Calculated properties

formula & symmetry & method & magnetic moment [Bohr magnetons per atom] \\
\hline
NaTi$_3$F$_{10}$ & Fdd2 & r2SCAN+U & 0.21 \\
Mg$_{14}$FeSn & P$\bar{6}$m2 & r2SCAN & 0.17 \\
Sr$_5$Ca$_3$Mn$_6$Fe$_2$O$_{24}$ & Pm & r2SCAN+U & 0.35 \\
YSc$_3$Mg$_4$ & P4/mmm & r2SCAN & 0.06 \\
Mg$_{14}$MnVO$_{16}$ & P4/mmm & r2SCAN+U & 0.00 \\
EuTa$_2$O$_6$ & P4/mmm & r2SCAN & 0.00 \\
V$_2$Si & Pnma & r2SCAN & 0.00 \\
Sc$_6$ReO$_{12}$ & R$\bar{3}$ & r2SCAN & 0.00 \\
LiMnVO$_4$ & Cmcm & r2SCAN+U & 0.00 \\
Li$_4$Ag$_3$SrF$_{12}$ & Im$\bar{3}$ & r2SCAN & 0.15 \\
BaCu(SeO3)2 & P21/c & r2SCAN & 0.10 \\
tetragonal K2TlCuCl6 & I4/m & r2SCAN+rVV10 & 0.01 \\
Ca$_4$Ni$_{13}$C$_4$ & Cmmm & r2SCAN & 0.00 \\
Cu2O2F & C2/c & r2SCAN & 0.00 \\
RbNaTcF$_6$ & P$\bar{3}$1c & r2SCAN & 0.33 \\
Sc5Co2Al4 & Pbam & r2SCAN & 0.00 \\
BaCeCl$_5$ & C2/c & r2SCAN+U & 0.14 \\
Sc$_2$Mn$_3$Ni & P6$_3$/mmc & r2SCAN & 0.44 \\
CrNbSe$_4$ & P$\bar{6}$m2 & r2SCAN+rVV10 & 0.00 \\
NpRh$_3$Zn$_2$ & P$\bar{3}$m1 & r2SCAN & 0.53 \\
WCo$_2$Rh & Ama2 & r2SCAN & 0.00 \\
Ce2FeIr3Si4 & P-4m2 & r2SCAN & 0.00 \\
orthorhombic UMoO4 & Cmmm & r2SCAN+U & 0.67 \\
Rb$_4$Ce$_3$MnS$_8$ & R$\bar{3}$m & r2SCAN+rVV10 & 0.35 \\
Mn3N4 & Pnma & r2SCAN & 0.00 \\
Ba$_6$MgPd & Amm2 & r2SCAN & 0.03 \\
C$_{28}$H$_{20}$CuN$_6$O$_8$S$_2$ & P$\bar{1}$ & r2SCAN+rVV10 & 0.02 \\
SrGa$_3$(BO$_3$)$_4$ & R32 & r2SCAN & 0.05 \\
KLaPuBr$_6$ & P$\bar{3}$1c & r2SCAN+rVV10 & 0.67 \\
ScMn$_3$Ni$_8$ & P3m1 & r2SCAN & 1.33 \\
CuInCrTe$_3$ & P2$_1$/m & r2SCAN+rVV10 & 0.00 \\
Ti$_2$Mo & C2/m & r2SCAN & 0.00 \\